a-InGaZnO4 cooled at a rate of 270 × 10¹² K/s, O atom (bonded to 2 In, 1 Ga and 1 Zn; 2.69 Å from the defect) at an O vacancy holding one H (charge +1; as H on metal; the missing O was bonded to 2 In and 1 Ga; nearest metals Ga at 1.5 Å, In at 2.2 Å, In at 2.7 Å, Ga at 3.5 Å and Ga at 3.6 Å); r2SCAN meta-GGA (remark: such values missed their lab check; a learned potential made the glass); quadrupole coupling C_Q of ¹⁷O 4.27 MHz; field-gradient asymmetry η 0.53